Simulation summary

| Formula | Space group | Case | Method | Remark | Result |
|---|---|---|---|---|---|
| α-cristobalite SiO2(101) with 4.9 single silanols per nm² | - | reaction O-AlMeCl* + H2O + H2O → O-AlCl(OH)* + CH4 + H2O (co-reactant's ligand exchange; following O-H* + AlMe2Cl → O-AlMeCl* + CH4; the grafted Al is bonded to one O and one OH of the surface), 1.63 nm² cell | r2SCAN+rVV10 | this method missed its lab check on barriers; the path ends above the lowest product, and the step's own rise may be far lower | overall barrier (largest rise from any state to a later one, desorption included) 1.75 eV |
| the reaction SiH3N(CH3)2* → N(CH3)2* + SiH3* on Ni/Si-terminated NiSi(111) precovered with 0.6 iPr-dad per nm² | - | 1.54 nm² cell, iPr-dad: 1,4-diisopropyl-1,4-diazabutadiene | harmonic transition-state theory on rev-vdW-DF2 | this method missed its lab check on clean surfaces' barriers; may be too fast, as any rise to the separated fragments isn't counted | log10 of the reaction probability per collision from the gas (300 °C, if the layer doesn't block it) 0.0 |
| a-InGaZnO₄ obtained at a quenching rate of 270 K ps⁻¹ | - | O atom (bonded to 1 In, 1 Ga and 1 Zn; 2.03 Å from the defect) at interstitial H (charge +1; as a hydroxyl; nearest metals Zn at 2.3 Å, Zn at 2.6 Å, In at 2.7 Å, Ga at 2.7 Å and Zn at 2.7 Å) | HSE06 on r2SCAN geometries | such values missed their lab check; a learned potential made the glass | quadrupole coupling C_Q of ¹⁷O 5.72 MHz |
| YAl₃N₄ | Cm | vanadium replacing Y, an ordered alloy | HSE06 hybrid DFT | this method missed its lab check | highest stable charge 2 e; lowest stable charge 0.00 e |
| thermal ALD of Ir on Ir(211) from Ir(C2H4)2(acac), then HCOOH | - | doses: 10 Pa for 2 s then 100 Pa for 10 s, with 5 s purges, acac: acetylacetonate | a mean-field microkinetic model on optB88-vdW//rev-vdW-DF2 (worse than guessing on published processes) | this model missed its lab check; every site acts as a step edge in the model; the model has no sink for the precursor's carbon, so any that stays limits growth; no sign that the precursor is stable | highest temperature of the ALD window (scanned from 50 to 400 °C) 400 °C |
| antiparallel bilayer of GaSe-type AlSe on PtSe2 with its upper layer shifted 5/6 of the cell's long diagonal from AbC CbbC stacking | - | sites lettered from the bottom, anions in capitals, strained to a common lattice, AbC AccA is at 1/3 | r2SCAN+rVV10 | not checked against measurements | energy relative to AbC AccA stacking 45.07 meV per unit cell; interlayer spacing between the facing atomic planes 3.620 Å; electrostatic potential step (vacuum above minus below) 124.3 mV |
| Al₃Sc (scandium trialuminide) | Pm-3m | free-standing [111] nanowire (d = 0.93 nm), 28 atoms per repeat, as Al21Sc7, 300 K, current along the wire | RPBE on rescaled r2SCAN geometries | not checked against measurements; run without spin, though it may be magnetic | ballistic conductance (Fermi level shifted by -0.1 eV) 1.66 G₀ |
| As vacancy near the interface of pseudomorphic In₀.₅Al₀.₅As on In₀.₅Ga₀.₅As(001) | - | 0.7 Å into the In0.5Ga0.5As from interface 1, at a site bonded to 1 Al + 1 Ga + 2 In | HSE06 hybrid DFT | one site in one model; the defect moves or rebonds away from this site | net spin moment (charge state -3) 0.00 μB; shortest distance across the vacancy, Ga-In (charge state -3) 2.68 Å |
| chromium adatom on free-standing single-layer phosphorene | - | - | dielectric-dependent range-separated hybrid r2SCAN | depends on the cell's size; the same atoms are lower as another defect; such values missed their lab check | transition level above valence band (0/-1) 2.00 eV; transition level below conduction band (0/-1) 0.15 eV; transition level relative to the vacuum level (0/-1) -3.76 eV |
| polar-oriented GaN with SiO₂ overlayers | - | O atom (bonded to 1 H at 0.97 Å, 1 Si at 1.69 Å and 1 Ga at 1.95 Å; bonded to the added H; 2.9 Å into the amorphous SiO2 from the interface at the N face (000-1) of GaN) at interstitial H (charge +1; 3.4 Å into the amorphous SiO2 from the interface at the N face (000-1) of GaN) in a stack | HSE06 hybrid DFT | one small model of the interface | intrinsic-atomic-orbital (IAO) charge of O (ground state) -0.73 e |
| bare CoO(100) | - | top Co atom (originally bonded to 5 O) carrying 2 Cl and 2 py (the surface has 2 H on its O atoms; py = pyridine), 1.42 nm² cell | r2SCAN+rVV10 | a state may be metastable | Bader charge of the Co atom 1.21 e; total Bader charge of the ligands -1.31 e; outward displacement of the Co atom 2.20 Å; length of the Co atom's shortest bond to the surface 1.93 Å; number of the Co atom's remaining bonds to the surface 1 |
| monoclinic hafnium oxide | P2₁/c | C–Y defect pair (C_O–Y_Hf), charge +2, spin 1/2, on the O site with 3 Hf at a mean 2.08 Å, about C1 symmetry, nucleus: O with 1 C at 1.41 Å and 3 Hf at 2.22 to 2.52 Å, 1.41 Å from the atom with the most spin | r2SCAN on HSE06 geometries | in a test radical the isotropic part was over 25% off the all-electron value | isotropic ¹⁷O hyperfine coupling a -18.1 MHz; axial ¹⁷O hyperfine coupling b (A∥ = a + 2b) -13.6 MHz |